| Compound | Case | Functional | Remark | Reaction energy without zero-point or thermal corrections [eV] | Free energy of reaction, ΔGr, at 200 °C and a partial pressure of 1 bar for each gas [eV] | Free energy of reaction, ΔGr, at 300 °C and a partial pressure of 1 bar for each gas [eV] | Free energy of reaction, ΔGr, at 400 °C and a partial pressure of 1 bar for each gas [eV] |
|---|---|---|---|---|---|---|---|
| reaction Ru(CH2CHCHCH2)(PhEt)(g) + 2 N2H4(g) → Ru(s) + PhEt(g) + 4 HCN(g) + 5 H2(g) | PhEt: ethylbenzene | RPBE//rev-vdW-DF2 | this method missed its lab check, putting depositions too far uphill | 2.64 | -3.45 | -4.45 | -5.45 |
| reaction Mo(CH2CHCH2)Cp(CO)2(g) → Mo(s) + CH2CCH2(g) + 5/2 C2H2(g) + 2 CO(g) + 1/2 H2(g) | - | RPBE//rev-vdW-DF2 | this method missed its lab check, putting depositions too far uphill | 7.90 | 3.56 | 2.76 | 1.97 |